Simulation summary

## near-interface W_In plus H in an a-Al₂O₃/a-In₃GaZn₂O₈ stack, 0.3 Å from interface 1 on the amorphous In₃GaZn₂O₈ side
r2SCAN results
remark: one site in one model; not checked against measurements
binding energy (positive if bound) relative to interstitial H 5.3 Å into the amorphous In3GaZn2O8 (Fermi level at the VBM of amorphous In3GaZn2O8): -1.63 eV
binding energy (positive if bound) relative to interstitial H 5.3 Å into the amorphous In3GaZn2O8 (Fermi level at mid-gap of amorphous In3GaZn2O8): -1.63 eV
binding energy (positive if bound) relative to interstitial H 5.3 Å into the amorphous In3GaZn2O8 (Fermi level at the CBM of amorphous In3GaZn2O8): -1.63 eV